Calculations on MoReTe4 (P-6m2) with DFT-PBE (remark: doubtful: it includes the strain energy of another functional's geometry) yield a formation energy of -0.01 eV/atom.

With AM05, we obtain for tetragonal Sc2SiZn (P4/mmm) (pressurized to 3 GPa) a density of states within about 0.2 eV of the Fermi level of 0.646 states/eV per atom and a mean Fermi velocity of 2.948 10⁵ m/s.